Computed values

Be$_{12}$Ti in I4/mmm, #139, neutral Be vacancy (VBe) (14-fold site), supercell size: 52 atoms
functional: LDA
electronic DOS in a window of about ±0.4 eV centered on the Fermi energy: 0.229 states/eV per atom

RuCuAl$_4$ in P4/mmm, #123, Zn-on-Al substitution (ZnAl), 6.25% Zn-doped
functional: optB88-vdW
electronic DOS in a window of about ±0.4 eV centered on the Fermi energy: 0.369 states/eV per atom

TaFe$_2$ in Fd$\bar{3}$m, #227, vanadium-on-Ta substitution, 1 of 8 replaced
functional: GGA-PBEsol
remark: doubtful
electronic DOS in a window of about ±0.4 eV centered on the Fermi energy: 1.280 states/eV per atom
spin polarization around the Fermi energy: -9.83 %
total spin magnetic moment of the cell: 16.77 Bohr magnetons
largest local magnetic moment (spin contribution): 1.290 Bohr magnetons

ZrV$_2$W$_3$Si$_3$ in Amm2, #38
functional: GGA-PBE
electronic DOS in a window of about ±0.4 eV centered on the Fermi energy: 0.599 states/eV per atom

CoTe$_2$ in Pnnm, #58
functional: GGA-PBE
electronic DOS in a window of about ±0.4 eV centered on the Fermi energy: 0.734 states/eV per atom

Pd$_2$BiSb in P$\bar{6}$m2, #187, neutral Sb on the Pd site (SbPd), supercell size: 32 atoms
functional: GGA-PBE
electronic DOS in a window of about ±0.4 eV centered on the Fermi energy: 0.481 states/eV per atom

Au$_2$CuSn$_3$ in P$\bar{3}$m1, #164, Sb-on-Sn substitution (SbSn) (site 1 of 3), 5.56% Sb-doped
functional: optB88-vdW
electronic DOS in a window of about ±0.4 eV centered on the Fermi energy: 0.376 states/eV per atom

HfTaC2 in R-3m, neutral C vacancy, 28-atom cell
functional: GGA-PBEsol
electronic DOS in a window of about ±0.4 eV centered on the Fermi energy: 0.254 states/eV per atom

carrollite (CuCo$_2$S$_4$)
functional: RPBE
electronic DOS in a window of about ±0.4 eV centered on the Fermi energy: 0.512 states/eV per atom

W$_2$MoN$_3$ in P$\bar{6}$m2, #187, neutral N vacancy (VN) (next to 3 Mo and 3 W), supercell size: 24 atoms
functional: GGA-PBE
electronic DOS in a window of about ±0.4 eV centered on the Fermi energy: 0.462 states/eV per atom

ordered W$_{0.5}$Mo$_{0.5}$Te$_2$ in P2$_1$/m, #11
functional: PBE+D3(BJ)
electronic DOS in a window of about ±0.4 eV centered on the Fermi energy: 0.333 states/eV per atom

PtAg in P$\bar{6}$m2, #187, Ni-on-Pt substitution (NiPt), 8.33% Ni-doped
functional: GGA-PBE
electronic DOS in a window of about ±0.4 eV centered on the Fermi energy: 0.553 states/eV per atom

Ti3Co3Ge2Si in P3, neutral Co vacancy, 27-atom cell
functional: r²SCAN
electronic DOS in a window of about ±0.4 eV centered on the Fermi energy: 0.651 states/eV per atom

ordered Hf$_{0.75}$Zr$_{0.25}$N in Cmmm, #65, neutral Zr vacancy (VZr), +0.75% equibiaxial strain in (001) ∥ cubic {110}, supercell size: 32 atoms
functional: GGA-PBEsol
electronic DOS in a window of about ±0.4 eV centered on the Fermi energy: 0.265 states/eV per atom

Pd$_2$Al$_3$ in C2/m, #12, (11$\bar{2}$0) biaxial strain, ε$_∥$ = -1.5%
functional: GGA-PBEsol
electronic DOS in a window of about ±0.4 eV centered on the Fermi energy: 0.248 states/eV per atom

PtPdSi in I-4m2
functional: r²SCAN+rVV10
electronic DOS in a window of about ±0.4 eV centered on the Fermi energy: 0.379 states/eV per atom

body-centered cubic Au, substitutional Mn impurity (MnAu), 1 of 32 replaced
functional: GGA-PBEsol
electronic DOS in a window of about ±0.4 eV centered on the Fermi energy: 0.476 states/eV per atom

ZnSb$_2$ in Pa$\bar{3}$, #205
functional: LDA
electronic DOS in a window of about ±0.4 eV centered on the Fermi energy: 0.495 states/eV per atom

Hf5Zr in P-6m2
functional: GGA-PBE
electronic DOS in a window of about ±0.4 eV centered on the Fermi energy: 0.856 states/eV per atom

Sc4Co7Ge6 in Im-3m, neutral Sc vacancy, 34-atom cell
functional: r²SCAN
electronic DOS in a window of about ±0.4 eV centered on the Fermi energy: 0.650 states/eV per atom

YInN$_2$ in P4/mmm, #123, neutral Y self-interstitial (Y$_{\mathrm{i}}$), supercell size: 32 atoms
functional: GGA-PBE
electronic DOS in a window of about ±0.4 eV centered on the Fermi energy: 0.138 states/eV per atom

Ga3AlN3P in P3m1
functional: GGA-PBE
electronic DOS in a window of about ±0.4 eV centered on the Fermi energy: 0.064 states/eV per atom

ordered Zr$_{0.5}$Ti$_{0.5}$N in R$\bar{3}$m, #166, neutral Zr on the Ti site (ZrTi), supercell size: 28 atoms
functional: RPBE
electronic DOS in a window of about ±0.4 eV centered on the Fermi energy: 0.398 states/eV per atom

ordered Ta$_{0.5}$Nb$_{0.5}$Al$_3$ in C2/m, #12, neutral Al vacancy (VAl) (next to 8 Al, 1 Nb and 3 Ta), supercell size: 24 atoms
functional: WC
electronic DOS in a window of about ±0.4 eV centered on the Fermi energy: 0.381 states/eV per atom

ZnBi in Pbca, #61
functional: revPBE+D3(BJ)
electronic DOS in a window of about ±0.4 eV centered on the Fermi energy: 0.135 states/eV per atom

L12 NbRu$_3$ in Pm$\bar{3}$m, #221, neutral Ru vacancy (VRu), supercell size: 32 atoms
functional: GGA-PBE
electronic DOS in a window of about ±0.4 eV centered on the Fermi energy: 1.122 states/eV per atom

hexagonal ReB$_2$
functional: GGA-PBEsol
electronic DOS in a window of about ±0.4 eV centered on the Fermi energy: 0.208 states/eV per atom

Al$_2$Cu in P$\bar{3}$m1, #164, Zn-on-Al substitution (ZnAl), 25% Zn-doped
functional: GGA-PBEsol
electronic DOS in a window of about ±0.4 eV centered on the Fermi energy: 0.311 states/eV per atom

TiMo3Te8 in Pm, Bi substituting for Te (site 3 of 8), 12.5% Bi
functional: PBE+D3(BJ)
electronic DOS in a window of about ±0.4 eV centered on the Fermi energy: 0.535 states/eV per atom

ordered Ta$_{0.5}$Nb$_{0.5}$C in P$\bar{6}$m2, #187, O-on-C substitution (OC) (next to 3 Nb and 2 Ta), 1 of 16 replaced
functional: LDA
electronic DOS in a window of about ±0.4 eV centered on the Fermi energy: 0.414 states/eV per atom

CSi$_4$ in C2/m, #12, neutral C on the Si site (CSi) (site 2 of 4), supercell size: 30 atoms
functional: revPBE
electronic DOS in a window of about ±0.4 eV centered on the Fermi energy: 0.082 states/eV per atom

Ti$_3$Se$_4$ in P6$_3$/m, #176
functional: r²SCAN
electronic DOS in a window of about ±0.4 eV centered on the Fermi energy: 0.596 states/eV per atom